orthorhombic VPd (space group Pmma, orthorhombic); DFT-HSE06; lowest zone-centre optic mode frequency (negative when imaginary): -224.3 1/cm